DFT results

According to r²SCAN, the (100) face of tetragonal BaAu2Bi4 (space group P42/mnm) (slab: large) has an adsorption energy of OH by r2SCAN of -0.57 eV, an adsorption energy of OOH by r2SCAN of 2.68 eV and an adsorption energy of OH less that of OOH by r2SCAN of -3.248 eV. At the MS2 level, N_i in orthorhombic CoAl4 (space group Cmmm) shows a binding energy of one added N atom of 0.97 eV, a volume that one added N atom takes up of 13.9 Å³ and a change of the cell's net moment with one N atom added of 0.00 μB. According to r2SCAN+rVV10, Th3P4-type Th3As4 has a magnetic moment of 0.00 μB per atom. At the r²SCAN level, cubic Co3Ru (space group Pm-3m) shows a density of 9.70 g/cm³, an energy above competing phases of 136 meV/atom, a cohesive energy of 4.98 eV/atom and a states at Fermi level of 0.82 per eV per atom. At the r2SCAN, against HSE06's band edges level, V_Mg in trirutile magnesium tantalate shows a defect's donor level, below the conduction-band bottom of 3.64 eV, a defect's acceptor level, above the valence-band top of 0.76 eV and a defect's deepest level, from the nearer band edge of 0.76 eV. At the r2SCAN+rVV10 level, tetragonal Sr2CuN2 (space group I4/mmm) (remark: the magnetic order is undecided) shows a largest atomic moment of 0.27 μB, a magnetisation of 0.00 T, a size of the spin polarisation at Fermi level of 0.00 % and a lead of parallel spins over the best other order of -3 meV per magnetic atom. At the r²SCAN level, the (170) face of orthorhombic TbMgNi (space group Cmcm) (without spin polarization) shows a work function of 3.31 eV. According to r2SCAN+U, FeGeO3 clinopyroxene (space group C2/c) has a shear modulus of 53 GPa and a Young's modulus of 139 GPa. According to GGA-PBEsol, the (101) face of orthorhombic Ti6Ge5 (space group Ibam) has a work function of 4.09 eV. At the r2SCAN+D4 level, rhombohedral GeAs2Se4 (space group R-3m) shows a magnetic moment of 0.00 μB per atom. According to r²SCAN, LiCa26O27 (space group Fm-3m) has a shear modulus of 74 GPa and a Young's modulus of 183 GPa. At the HSE level, monoclinic As16S17 (space group P2) shows a calculated band gap of 2.95 eV. At the r²SCAN level, the (101) surface of Tb6Ni2Ga (space group Immm) (no spin) shows a work function of 3.52 eV. At the r²SCAN level, trigonal GdHf2N3 (space group P-3m1) shows a magnetic moment of 0.00 μB per atom. According to r2SCAN+rVV10, Pr2CoN3 (space group Immm) has a bulk modulus of 170 GPa. At the r²SCAN level, the (010) face of monoclinic Mg12HgZn23O36 (space group Cm) shows a surface energy of 1.21 J/m². At the r²SCAN level, orthorhombic Rh16HfW7O48 (space group Fmmm) shows a density of 8.25 g/cm³, an energy above competing phases of 13 meV/atom and a cohesive energy of 5.51 eV/atom. According to r2SCAN+rVV10, the (105) face of tetragonal CrCd4In7Sn4As16 (space group I-4) has a surface energy of 0.79 J/m². According to RPBE, the (0001) face of rhombohedral MoPd4 (space group R-3m) has an adsorption energy of H by RPBE of -0.41 eV, an adsorption energy of S by RPBE of -1.069 eV and an adsorption energy of H less that of S by RPBE of 0.66 eV. At the r²SCAN level, hexagonal LiN2 (space group P63/mmc) shows a bulk modulus of 56 GPa. At the r²SCAN level, Sc2CuSi (space group P21/m) shows a formation energy of -0.51 eV per atom. According to r²SCAN, rhombohedral Zr5As2Te4 (space group R-3m) has a bulk modulus of 45 GPa. According to the study of doping limits (r2SCAN, against HSE06's band edges), ZnCN2 (space group I-42d) has a n-type doping limit below the conduction-band bottom of 0.795 eV and a p-type doping limit above the valence-band top of 1.35 eV. According to HSE, monoclinic Cs2Li2P2Se6 (space group C2/m) has a calculated band gap of 2.47 eV.